compound & space group & case & theory & remark & result \\
\hline
gas-phase reaction Ge(iPr-amd)2 → Ge(iPr-amd) + iPr-amd & - & iPr-amd: N,N'-diisopropylacetamidinato & PBE0-D3(BJ) & - & r$_{min}$(Ge–N), leaving ligand, reactant 1.996 angstrom; maximum Ge–N bond distance to the dissociating ligand in the undissociated reactant 2.278 angstrom; Σ(Wiberg-Mayer bond orders) to the leaving ligand 1.03; Bader charge of the leaving ligand in the reactant -0.59 e; electronic dissociation energy to frozen fragments 359 kJ mol⁻¹ \\
gas-phase reaction TeH(NiPr2) → TeH2 + iPrN=CMe2 & - & - & PBE0-D3(BJ) & not checked against measurements & ΔH(298 K) of reaction 18.8 kJ mol⁻¹; reaction entropy at 298 K and 1 bar 177 J/(mol K) \\
wurtzite ZnO & No. 186 & N-on-O substitution (NO), charge 0, spin 1/2, about Cs symmetry, nucleus: O with 4 Zn at 1.97 to 1.99 Å, 3.21 Å from the atom with the most spin, mean of 4 alike & r²SCAN on HSE06 geometries & its structure isn't quite that of the measured centre & electric quadrupole interaction constant eQV_zz/h of O-17 0.20 MHz; Voronoi spin population of the atom 0.018 electrons \\
layered hexagonal GaN alloyed with Li and Nb (8.33% and 8.33% of the cation sublattice, respectively), flat layers imposed & - & σ = 0, single SQS configuration, Ga$_{40}$Li$_{4}$Nb$_{4}$N$_{48}$ & PBEsol & not checked against measurements & relative energy (wurtzite phase = 0) 247.5 meV per formula unit \\
α-cristobalite SiO2(101) with 4.9 single silanols per nm² & - & etch step (*O)2SiF2 + HBr(g) → (*O)SiBrF2 + *OH (HBr breaking the Si-O back bond; once the site has reacted with 1 HF), 1.63 nm² cell & HSE06-D3(BJ)//r²SCAN+rVV10 & not checked against measurements & energy of adsorption before reaction (negative = favourable) -0.46 eV; relative energy of the product (separated reactants = 0) 0.24 eV; relative energy of the product at the best site found (separated reactants as zero) 0.03 eV \\
a free-standing (111) film of 4 cation layers cut from rhombohedral (R3) HfO2 & - & indexed on a 5.1 × 5.1 × 5.1 Å cell, bare, faces named by its polarization as cut & r²SCAN on r²SCAN+rVV10 geometries & not checked against measurements; the film left that phase as it relaxed, and what it became depends on the search & surface excess energy per unit area relative to the parent crystal, averaged over both sides 1.064 J m⁻²; ΔE$_{tot}$ w.r.t. the bulk P21/c phase 569.3 meV per cation; vacuum level (VL) offset of the +P face with respect to the −P face -1.81 eV \\
perovskite-type SrHfO$_{3}$ & - & coherently strained (110) film, biaxial ε$_{∥}$ = 0%, P-1 symmetry & HSE06 on r²SCAN+rVV10 geometries & not checked against measurements & computed energy gap 5.85 eV \\
Si(001)-2×1 surface without adsorbates & - & band of the umbrella of SiH3 bonded to Si (mixed with the wag of SiH2 bonded to C and Si; one mode per cell) at the reacting site after the step Si2H6(g) → Si2H5* + H* (at the two atoms of one dimer (bare Si and bare C)), 2.4 nm² supercell & PBEsol & not checked against measurements; the product may have lower forms & infrared intensity per cell for polarization perpendicular to the surface 1.0 km/mol \\
Ru(CH$_{2}$CHCHCH)(CO)$_{3}$* → Ru(CO)$_{3}$* + CH$_{2}$CHCHCH* on Ru(0001) & - & - & RPBE//rev-vdW-DF2 & this method puts whole depositions too far uphill & reaction energy with each species adsorbed separately -0.17 eV \\
gas-phase dissociation MoCp(CO)2(NO) → MoCp(CO)(NO) + CO & - & - & B2GP-PLYP-D3(BJ)//ωB97X-D3(BJ) & not checked against measurements & bond dissociation energy D_0 2.32 eV \\
amorphous TiO2 with 4.1 OH per nm², carrying the product of Mo(CO)6 → Mo(CO)5* + CO & - & reaction Mo(CO)5* + H2 → Mo(CO)5(H2) (which leaves the surface), 1.46 nm² cell & ωB97M-V//r²SCAN+rVV10 & not checked against measurements; one patch of a glass that a learned potential made & ΔE‡ (from the adsorbed state) 0.72 eV; TS energy relative to separated reactants 0.64 eV; reaction energy from the separated reactants to the adsorbed products 0.04 eV; reaction energy between isolated reactants and isolated products 0.75 eV; byproduct desorption energy, E$_{des}$ 0.71 eV \\
a-InZnO (In:Zn = 1:1) & - & Zn atom (bonded to 4 O; 3.67 Å from the defect) at an O vacancy (charge +2; the missing O was bonded to 4 In; nearest metals In at 2.3 Å, In at 2.3 Å, In at 2.3 Å, In at 2.5 Å and In at 3.3 Å) & HSE06 on r²SCAN geometries & such values missed their lab check; a learned potential made the glass; the structure isn't a minimum in HSE06; includes a lasting rearrangement of the glass; the sign means little, as η is near 1 & ⁶⁷Zn NQCC (C_Q) 12.4 MHz \\
an O vacancy with added F near the interface of amorphous Al2O3 on amorphous In3GaZn2O8 & - & 1.3 Å into the amorphous Al2O3 from interface 1 & HSE06 & one site in one model; a nearby site is lower; a lower state of another sort isn't counted; a lower structure may be missing; not checked against measurements & binding energy of F relative to a free F atom (positive if bound), Fermi level at the VBM of amorphous In$_{3}$GaZn$_{2}$O$_{8}$ 3.41 eV; binding energy with respect to atomic F (positive = exothermic binding) at E$_{F}$ = E$_{V}$ + E$_{g}$/2 of amorphous In$_{3}$GaZn$_{2}$O$_{8}$ 4.54 eV; E$_{b}$(F) at E$_{F}$ = E$_{C}$ of a-In$_{3}$GaZn$_{2}$O$_{8}$ (vs. free F atom, E$_{b}$ > 0 means bound) 5.67 eV \\
gaseous bis(1-dimethylamino-2-methyl-2-propoxo)tin (Sn(dmamp)2) & - & O atom (bonded to C and Sn; one of 2 alike), gas phase, single molecule & r²SCAN+rVV10 & - & length of the O–C bond 1.40 angstrom; length of the O–Sn bond 2.05 angstrom \\
CCHCH$_{2}$CCCHCHC* → CHCCCH$_{2}$CHC* + CHC* on Rh(211) & - & - & optB88-vdW//rev-vdW-DF2 & not checked against measurements & reaction energy with each species adsorbed separately -0.32 eV \\
gaseous GaMe2(CH2Ph) & - & name: (benzyl)dimethylgallium & B2GP-PLYP-D3(BJ)//ωB97X-D3(BJ) & - & vertical ionisation energy (VIE) 8.04 eV \\
aqueous cleavage of the Si-N bond of Si(OSi(OH)3)(OH)2-NHSiH3 (a cluster model of nitride with silica on it) by F⁻ & - & explicit solvation by 3 further H2O, 1 mol dm⁻³ etchant, by an associative mechanism & ωB97M-V/C-PCM//B3LYP-D4 & this method missed its lab check; the change with temperature is unreliable; ωB97M-V's Si-N barriers are far below those from measured etch rates & log10(k$_{Eyring}$/s⁻¹) per bond at 80 °C with 1 mol/L etchant 3.3 \\
surface step MoH$_{2}$* + H* ⟶ MoH* + H$_{2}$* on tetragonal MoSi$_{2}$(112) terminated by Si & - & - & harmonic transition-state theory on optB88-vdW//rev-vdW-DF2 & the same calculation in rev-vdW-DF2 missed its lab check on barriers; probably too high; only an estimate, as no saddle converged & log10(k$_{f}$/s⁻¹) at 200 °C, per site at unit coverages 6.2; log10(k$_{f}$/s⁻¹) at 300 °C, per site at unit coverages 8.0; log10(k$_{f}$/s⁻¹) at 400 °C, per site at unit coverages 9.3; log10 of the reverse reaction rate per site in s⁻¹ at unit coverages and 300 °C 12.4 \\
the reaction SiH4* → SiH3* + H* on Si-terminated tetragonal WSi2(112) & - & - & optB88-vdW//rev-vdW-DF2 & the same calculation in rev-vdW-DF2 missed its lab check & activation energy (E$_{a}$) relative to the adsorbed reactant state 0.55 eV; transition-state energy relative to the gas-phase reactant 0.27 eV \\
one N atom replacing one O atom in amorphous In-Ga-Zn oxide (In:Ga:Zn atomic ratio 2:1:2) & - & first shell of the O site before the defect is introduced: Zn at 1.97 Å, In at 2.04 and 2.09 Å & r2SCAN & a learned potential made the glass; not checked against measurements, and a related check on crystals missed; one site in one model; in a larger cell the conduction band may take its electrons & energy of reaction of ½N$_{2}$ with the oxygen vacancy of charge 0 to give a filled site of charge -1 (Fermi level at the bottom of the conduction band, negative if energetically favourable) 1.18 eV; energy of reaction of ½N$_{2}$ with the oxygen vacancy of charge +2 to give a filled site of charge -1 (Fermi level at the bottom of the conduction band, negative if energetically favourable) 1.24 eV \\
elementary step *SiHOC(CH$_{3}$)(CHC(CH$_{3}$)(O)) → *SiOC(CH$_{3}$)(CHC(CH$_{3}$)(O)) + *H over Ru/Si-terminated RuSi(110) (CsCl type) & - & - & harmonic transition-state theory on RPBE//rev-vdW-DF2 & - & 200 °C forward rate constant, log10(k/s⁻¹) 6.6; 300 °C forward rate constant, log10(k/s⁻¹) 8.0; 400 °C forward rate constant, log10(k/s⁻¹) 9.0; log10 of the reverse reaction rate per site in s⁻¹ at unit coverages and 300 °C 3.9 \\
bare CoSi2(111), ending in a Si-Co-Si trilayer & - & C atom (in CH3Zn; bonded to 3 H and Zn) of reacted ZnMe2 (split into CH3Zn (on Co) and CH3 (on Si)), coverage 0.91 per nm² & RPBE ΔSCF on r²SCAN+rVV10 geometries & its lab check passed, but had no case like this; other products may be lower & C 1s XPS peak position on a Fermi-referenced binding-energy scale calibrated with one measured line 283.06 eV \\
surface reaction CH$_{3}$CH$_{2}$CH$_{2}$_ads → CH$_{3}$CHCH$_{2}$_ads + H_ads on single-crystal W(110) & - & - & r²SCAN+rVV10//rev-vdW-DF2 & the same calculation in rev-vdW-DF2 missed its lab check & activation energy (E$_{a}$) relative to the adsorbed reactant state 0.24 eV \\
(30-32)[1-210] symmetric tilt grain boundary in AlB2-type TiB2 & - & - & RPBE & not checked against measurements; the cut leaves faces that lie above the crystal's plain ones & ideal work of separation 5.82 J m⁻² \\